Calculated properties

LiBeBO3 (Cc)
functional: DFT-HSE06
calculated band gap: 9.74 eV

Cs2RbAgF4 (I4/mmm)
functional: DFT-r2SCAN
calculated band gap: 2.99 eV